Computed values

formula  system  method  remark  integrated IR absorption intensity per cell, polarised along the surface normal [km/mol]
α-cristobalite SiO2(101) slab bearing 4.9 single silanols (≡Si-OH) per square nanometer of surface  band of the bend of OH bonded to Si (the lower in wavenumber of 2 such; 3 modes per cell) at the reacting site after the step In-O-H* + HfCl4 → In-O-HfCl3* + HCl (earlier: InMe3 binds at O-H and loses Me as CH4, then H2O replaces the grafted group's Me with OH, releasing CH4 (twice)), A_cell = 1.6 nm²  r²SCAN+rVV10  not checked against measurements; the product may have lower forms  110